Crystal	System	Method	Density of states N(E) averaged over approximately E_F ± 0.2 eV [states/eV per atom]
MnP-type NiSi	+1% strain along the [010] axis, no transverse cell relaxation	LDA (VWN)	0.256